Simulation summary

optB88-vdW//rev-vdW-DF2 predicts that CH3CH(CH3)NH on the Ni/Si-terminated NiSi(010) surface (b < a < c setting) (remark: the same calculation in rev-vdW-DF2 missed its lab check) has a ΔE_form with CH4, NH3 and H2 gases as the energy reference of 0.62 eV. r2SCAN gives a Ga atom (bonded to 4 O; 3.65 Å from the defect) at an O vacancy (charge 0; the missing O was bonded to 3 Ga and 1 Zn; nearest metals Ga at 1.4 Å, Ga at 1.8 Å, Ga at 2.4 Å, Zn at 2.5 Å and Ga at 3.7 Å) in amorphous In-Ga-Zn oxide (In:Ga:Zn = 1:4:1) (remark: such values missed their lab check; a learned potential made the glass; the sign means little, as η is near 1) a C_Q (e²qQ/h) of ⁷¹Ga of 10.6 MHz and an asymmetry parameter of the nuclear quadrupole interaction of 0.96. r2SCAN+rVV10 predicts that a zero-bias MIM junction of FE Hf0.5Zr0.5O2(001) (Pca2_1) with Mo(110) on both sides (N = 8 cation planes, ordered alloy, bcc Mo strained to the film, abrupt monodomain model, polarization counted from cubic fluorite, pointing away from the bottom interface, one added O between cation planes 1 and 2 counted up from the bottom, one per 79 Å², neutral supercell) (remark: not checked against measurements; the defect may be spread over several sites) has a d(O–Zr) from the added O to the nearest Zr, relaxed of 2.19 Å, a distance from the added O to the nearest O (after relaxation) of 2.34 Å and a d(O–Hf) from the added O to the nearest Hf, relaxed of 2.03 Å. r2SCAN gives a substitutional C impurity at the O site next to a substitutional Ga impurity at the Zr site in m-zirconium dioxide (charge +3, on the O site with 3 Zr at 2.05 to 2.16 Å, atom: C with 2 O at 1.28 Å and 1 Ga at 1.92 Å, part of the defect) a QTAIM atomic charge of C in the ground state of 1.30 e. B3LYP-D4/C-PCM with no outer waters predicts that [Cr(NH2OH)2(H2O)4]³⁺ in aqueous solution (octahedral, quartet, ligand bound by 2 O on N, protonated at amine N ×2; ligand, in any protonation state: hydroxylamine) has a highest harmonic frequency of 3795 cm^-1. RPBE on rescaled rev-vdW-DF2 geometries predicts that N diffusion into the stepped Rh(211) surface (1.4 × 10¹⁴ N atoms/cm², migration from the most favorable site no deeper than 2.15 Å to the most favorable one 2.15–4.3 Å deep) (remark: not checked against measurements; not the effective barrier, as the route passes a lower minimum that would trap the atom) has a saddle-point energy relative to the initial site, ZPE not included of 2.14 eV. rev-vdW-DF2 gives an ordered monolayer of the carboxylic acid C12H22O2 (R-COOH → RCOO* + ½ H2, R = undec-10-enyl) on (100) face of bare copper (4.51 molecules per square nanometre, with 2 in the computational cell) (remark: not checked against measurements) a SAM formation energy per molecule vs the unfunctionalized surface and gas-phase precursor (negative if exothermic) of -1.74 eV, a grafting energy per unit area from the vapour onto the ungrafted surface (negative = favourable) of -7.8 eV/nm² and a substrate work function before coating of 4.81 eV. rev-vdW-DF2//r2SCAN+rVV10 gives WCl5 on the OH/H-terminated Si0.5Ge0.5(100) surface (OH on each dimer's Si, H on its Ge, on alternate sides of the row) (molecularly adsorbed at 0.82 per nm²) (remark: not checked against measurements; the gap nearly closes, so it's sensitive to the cell and method; one random arrangement of the alloy) an electronic adsorption energy ΔE_ads, exothermic negative of -1.23 eV.